SiO2(101) (α-cristobalite, single SiOH: 4.9 nm⁻²), Cl atom (in ClHO2V; bonded to V) of the adsorbed product of the step O-VOCl2* + H2O → O-VOCl(OH)* + HCl (earlier: VOCl3 binds at O-H and loses Cl as HCl), surface coverage 0.61 nm⁻² | r²SCAN+rVV10 (remark: the product may have lower forms) | interatomic distance between bonded Cl and V atoms: 2.16 Å | Δz above the uppermost heavy atom of the adsorbate-free surface: 3.2 Å